Simulation summary

Task: estimate the PBE+U result for Cu3MnF6 in R-3.
Answer: a 9.456 Å and c-axis length 10.15 Å

Task: estimate the PBE+U result for Gd3Co2B6 in P6_3/m, no. 176.
Answer: a 8.419 Å and c-axis length 5.089 Å

Q: What does PBEsol give for ordered In0.5Al0.5P0.5As0.5 in R3m, no. 160?
A: The a is 4.075 Å, the c-axis length is 20.10 Å, the density is 4.270 g/cc, the ⟨dNN⟩ is 2.472 Å, the distance from indium to the closest atom in its first coordination shell is 2.550 Å and the distance from In to its farthest first-shell neighbor is 2.567 Å.

Q: What does r2SCAN give for Au3In2Ag in C2/m, no. 12 (pressure: 4 GPa)?
A: The a is 8.925 Å, the lattice parameter b is 5.199 Å, the c-axis length is 5.670 Å, the density is 13.73 g/cc, the ⟨dNN⟩ is 2.791 Å and the distance from gold to the closest atom in its first coordination shell is 2.769 Å.